Calculated properties

Compound & Space group & Functional & Result \\
\hline
tetragonal Na2InBO4 & I-4 & DFT (PBEsol) & density 4.114 g/cm³; mean distance to the nearest neighbour 1.781 Å; lattice constant a 5.083 Å; lattice constant c 7.363 Å; mean distance from the In site to its 4 nearest neighbours 2.057 Å \\
trigonal Sc6Sn2O & P-3m1 & SevenNet-0 (machine-learned potential) & lowest optical phonon at the zone centre (negative if imaginary) 61.56 cm⁻¹ \\